Calculated properties

Crystal & Case & Method & Remark & Result \\
\hline
reaction H2* → 2 H* on Ru(0001) precovered with 1.9 dmpd per nm² & 1.59 nm² cell, dmpd: 2,4-dimethylpentadienyl & rev-vdW-DF2 & not checked against measurements; an adsorbed state may be short-lived & reaction energy E$_{rxn}$, non-interacting separate adsorbates -0.72 eV \\
the reaction WOCl4* + SiI3* → WOCl3* + SiClI3* on Si-terminated tetragonal WSi2(112) & - & optB88-vdW//rev-vdW-DF2 & this method puts whole depositions too far uphill; the surface itself rearranges; an adsorbate has partly split & reaction energy E$_{rxn}$, non-interacting separate adsorbates 0.14 eV \\
otherwise Cl-saturated Si(001)(2×1) & reaction AsCl3(g) → AsCl2* + Cl* (dissociative adsorption) at the two atoms of one dimer (bare Si and bare Si), A = 2.36 nm² per surface cell & r²SCAN+rVV10 & not checked against measurements & energy of reaction, from isolated reactants to product -2.82 eV \\
cyclo[CH$_2$CH$_2$CH$_2$CH$_2$CH$_2$]* → cyclo[CH$_2$CH$_2$CH$_2$CH$_2$CH]* + H* on Mo(110) & - & RPBE//rev-vdW-DF2 & not checked against measurements & reaction energy E$_{rxn}$, non-interacting separate adsorbates -0.23 eV \\
amorphous Si$_{28}$B$_{24}$N$_{54}$C$_8$H$_{10}$ cell representing SiBCN with 8 at.% H & reaction B-N + HF → B-F + H-N of one molecule with one B-N bond, at one typical 1.46 Å bond of the attacked BN3 unit, leaving N shared by 1 B and 2 Si, its other bonds at 81° and 83° to this one & r²SCAN+rVV10 & this method missed its lab check on reaction energies; the glass is a bond-switching model; other bonds change too; this glass's gap and easiest reactions may be those of defects & Δ$_r$E relative to the infinitely separated molecule and glass, negative if exoergic -1.11 eV \\
bond scission of adsorbed CCHCHO that gives CHCHC* and O* on iridium (111) & - & RPBE//rev-vdW-DF2 & not checked against measurements & reaction energy E$_{rxn}$, non-interacting separate adsorbates 0.44 eV \\
a-Si$_3$N$_4$ slab terminated by NH$_2$ (4.3 nm⁻²) and NH (4.3 nm⁻²) & reaction [C2H3O2]* + MoCl5 → Cl* + [C2H3O2]MoCl4 at a full inhibitor layer of acetic acid (bound by AcOH + NH2* → C2H3O2* + NH3; 4.3 per nm²), A = 1.16 nm² per cell & HSE06-D3(BJ)//r²SCAN+rVV10 & not checked against measurements; its edge-sharing tetrahedra may be unusually reactive; one patch of a glass that a learned potential made; the slab has a lower form & final-state energy with products adsorbed, relative to reactants at infinite separation -0.39 eV; reaction energy between isolated reactants and isolated products 0.06 eV \\
the reaction Al(CH3)Cl* → Al(CH3)* + Cl* on Co(0001) & - & RPBE//rev-vdW-DF2 & this method puts whole depositions too far uphill & reaction energy E$_{rxn}$, non-interacting separate adsorbates -0.18 eV \\
bond scission of adsorbed COOH that gives COH* and O* on tungsten (110) & - & rev-vdW-DF2 & not checked against measurements & reaction energy E$_{rxn}$, non-interacting separate adsorbates -1.68 eV \\
clean Rh(111) & reaction W(CO)5* → W(CO)4* + CO* (further dissociation; following W(CO)6 → W(CO)5* + CO*; the grafted W is bonded to four Rh of the surface), A = 0.99 nm² per surface cell & RPBE//r²SCAN+rVV10 & not checked against measurements; its electronic state is in doubt; r2SCAN+rVV10's magnetism here may be an artefact; the reference surface isn't in its lowest form & reaction energy, E(products) − E(reactants) -0.43 eV \\
the reaction Cu(Me-amd)* → Cu* + Me-amd* on Cu(111) & Me-amd: N,N'-dimethylacetamidinate & rev-vdW-DF2 & this method puts whole depositions too far uphill & reaction energy E$_{rxn}$, non-interacting separate adsorbates 0.08 eV \\
otherwise H-saturated Si(001)(2×1) & reaction Br* + H* → HBr(g) (recombinative desorption) at the two atoms of one dimer (Ge-Br and Ge-H), A = 2.36 nm² per surface cell & ωB97M-V//r²SCAN+rVV10 with a CCSD(T) cluster correction & not checked against measurements & overall reaction energy, products separated 2.40 eV; reaction energy, final state = products on the surface before desorption 2.04 eV; E$_{des}$ of the gaseous product 0.36 eV \\
the reaction CH2OH* → CHOH* + H* on Al-terminated Al3Ta(110) & - & RPBE//rev-vdW-DF2 & not checked against measurements & reaction energy E$_{rxn}$, non-interacting separate adsorbates 1.28 eV \\
silanol-terminated SiO$_2$(101) in the α-cristobalite structure, α$_{OH}$ = 4.9 OH/nm² (single silanols only) & reaction O-SiH2(NHtBu)* → O-SiH2(NH2)* + Me2C=CH2 (alkene elimination; following O-H* + SiH2(NHtBu)2 → O-SiH2(NHtBu)* + tBuNH2; the grafted Si is bonded to one O of the surface), A = 1.63 nm² per surface cell & ωB97M-V//r²SCAN+rVV10 with a CCSD(T) cluster correction & not checked against measurements & overall reaction energy, products separated 0.89 eV; reaction energy, final state = products on the surface before desorption 0.59 eV; E$_{des}$ of the gaseous product 0.30 eV \\
the reaction CH2C(O)CHC(CH2)O* → CH2C(CH)O* + CH2CO* on Ni(111) & - & optB88-vdW//rev-vdW-DF2 & not checked against measurements & reaction energy E$_{rxn}$, non-interacting separate adsorbates 0.94 eV \\
elementary step *HF → *F + *H on the Al-terminated (110) surface of Al$_3$Ti & - & RPBE//rev-vdW-DF2 & not checked against measurements & reaction energy E$_{rxn}$, non-interacting separate adsorbates -1.09 eV \\
the reaction MoOI4* → MoI4* + O* on Si-terminated hexagonal MoSi2(10-11) & - & optB88-vdW//rev-vdW-DF2 & this method puts whole depositions too far uphill; the surface itself rearranges & reaction energy E$_{rxn}$, non-interacting separate adsorbates -0.65 eV \\
AlF_ads + H_ads → Al_ads + HF_ads on aluminum-terminated RuAl(100) & - & optB88-vdW//rev-vdW-DF2 & this method puts whole depositions too far uphill & reaction energy E$_{rxn}$, non-interacting separate adsorbates 2.11 eV \\
clean (100) surface of TiN & reaction CHO2* → H* + CO2 at a full inhibitor layer of HCOOH (bound by HCOOH → CHO2* + ½ H2; 5.6 per nm²), A = 1.78 nm² per cell & optB88-vdW//r²SCAN+rVV10 & r2SCAN+rVV10 missed its lab check on layers' densities and losses & reaction energy before product desorption 2.04 eV; reaction energy after desorption of the gaseous product 2.79 eV; product desorption energy 0.75 eV \\
amorphous Al2O3 with 7.2 OH per nm² & reaction O-H* + WF6 → O-WF5* + HF, 1.11 nm² cell & r²SCAN+rVV10 & not checked against measurements; one patch of a glass that a learned potential made; other bonds change too; the slab has a lower form & final-state energy with products adsorbed, relative to reactants at infinite separation -1.02 eV; reaction energy between isolated reactants and isolated products -0.23 eV; product desorption energy 0.79 eV \\
SiI$_2$* dissociation to SiI* and I* on NiSi(010) with mixed Ni/Si termination (indexed with b < a < c) & - & rev-vdW-DF2 & not checked against measurements & reaction energy E$_{rxn}$, non-interacting separate adsorbates -0.27 eV \\
surface step SiF$_4$(ads) → SiF$_3$(ads) + F(ads) on CsCl-structured RuSi(110) with mixed Ru/Si termination & - & optB88-vdW//rev-vdW-DF2 & not checked against measurements & reaction energy E$_{rxn}$, non-interacting separate adsorbates -0.38 eV \\